| crystal | space group | theory | E_f [eV atom⁻¹] | measured |
|---|---|---|---|---|
| orthorhombic C4N4S3 | Pbcn | r²SCAN+rVV10 | 0.55 | - |
| rhombohedral CaHf4S8 | R-3m | r²SCAN | -1.90 | - |
| CrMnNi14 | P4/mmm | r²SCAN | -0.02 | - |
| triclinic Pb2CrF6 | P-1 | r²SCAN+U | -2.61 | - |
| Cs3SrNp2O9 | P3m1 | r²SCAN+U | -2.64 | - |
| tetragonal K2CoH5 | P4/mmm | r²SCAN | -0.22 | - |
| orthorhombic AgCdAsO4 | Fdd2 | r²SCAN | -1.19 | - |
| hexagonal CeNdH2Br4 | P-6m2 | r²SCAN+rVV10 | -1.75 | - |
| orthorhombic Sc6Ru5Pt | Cmmm | r²SCAN | -0.74 | - |
| VCoRhGa | F-43m | r²SCAN | -0.46 | - |
| Mn7GaN2 | P4/mmm | r²SCAN | -0.36 | - |
| tetragonal Zr3Pd4Bi4 | I-42m | r²SCAN | -0.60 | - |
| hexagonal CaLaPt8B2 | P6/mmm | r²SCAN | -0.85 | - |
| EuMn2Sb2 | P-3m1 | r²SCAN+rVV10 | -0.66 | - |
| Ti4GePN2 | P-6m2 | r²SCAN | -1.43 | - |
| tetragonal Cs2CuHgBr6 | I4/mmm | r²SCAN+rVV10 | -1.16 | - |
| GdTmCl6 | C2 | r²SCAN+rVV10 | -2.66 | - |
| triclinic AgI2Br4 | P1 | r²SCAN+rVV10 | -0.12 | - |
| Ce6O5N | C2/m | r²SCAN | -2.88 | - |
| LaNiCu4 | P-6m2 | r²SCAN | -0.17 | LaNiCu4 (P6/mmm): formation enthalpy = -93.3 kJ/mol (298 K) |
| monoclinic Pd3Au2Sb2 | C2/m | r²SCAN | -0.23 | - |
| tetragonal Ag2BeSiS4 | I-4 | r²SCAN | -0.66 | - |
| Mg2Hf2Ir3 | R-3m | r²SCAN | -0.76 | - |
| orthorhombic KNiPu2S4 | Cmcm | r²SCAN | -1.73 | - |